Calculated properties

crystal & theory & remark & result \\
\hline
(As, Cl)-codoped ZnTe (10^20.6 and 10^20.5 cm⁻³, respectively) grown at 1000 °C and an anion share of 0.25 & VASP (PBEsol) & - & base-10 logarithm of the hole concentration per cm³ 19.91; log₁₀ of the solubility C_sol in cm⁻³ 20.75; dopant supersaturation 0.382 eV \\
ZnSe grown at 1000 °C (anion share 0.45) with Li at a doping level of 10^15.87 cm⁻³ & VASP (PBEsol with hybrid band edges) & - & base-10 logarithm of the hole concentration per cm³ 15.71; log₁₀ of the solubility C_sol in cm⁻³ 20.82; dopant supersaturation -1.18 eV \\
4H polytype of SiC containing 10^18.5 B dopant atoms/cm³ after growth at 1500 °C in a 10^0 bar hydrogen ambient with anion share 1 & our DFT code (r2SCAN) & hydrogen from H2 or its compound with the anion, whichever gives it the lower chemical potential & base-10 logarithm of the hole concentration per cm³ 17.79; acceptor ionisation energy 0.165 eV; log10 of the compensating charge concentration in cm⁻³ 12.98; dopant supersaturation -0.176 eV \\
GaSb, doped with 10^20.27 cm⁻³ Zn, grown at 700 °C with anion share 0.7 and 10^−1 bar of hydrogen, annealed at 450 °C & HSE (33% exact exchange) defect energies in mass action & - & base-10 logarithm of the hole concentration per cm³ 20.27; log10 of the compensating charge concentration in cm⁻³ 17.64; log₁₀ of the solubility C_sol in cm⁻³ 20.55; dopant supersaturation -0.192 eV \\
Ga-doped (10^19.6 cm⁻³) GeSi with x_Si = 46% and a growth temperature of 750 °C & HSE (25% exact exchange in Si, 33% in Ge) defect energies with mass action & - & base-10 logarithm of the hole concentration per cm³ 19.60; dopant supersaturation -0.229 eV \\
WS₂ grown at 600 °C (anion share 0.1) with As at a doping level of 10^18 cm⁻³ & VASP (PBEsol with hybrid band edges) & - & base-10 logarithm of the hole concentration per cm³ 16.90; dopant supersaturation 0.0311 eV \\
GaSb grown at 550 °C (anion share 0.5) with Zn at a doping level of 10^19.52 cm⁻³ & HSE (33% exact exchange) defect energies in mass action & - & base-10 logarithm of the hole concentration per cm³ 19.52; log10 of the compensating charge concentration in cm⁻³ 13.19; log₁₀ of the solubility C_sol in cm⁻³ 20.40; dopant supersaturation -0.424 eV \\
ZnTe grown at 1000 °C (anion share 0.27) with P at a doping level of 10^19.1 cm⁻³ & our DFT code (r2SCAN) & - & base-10 logarithm of the hole concentration per cm³ 19.10; acceptor ionisation energy 0.0447 eV; dopant supersaturation -0.703 eV \\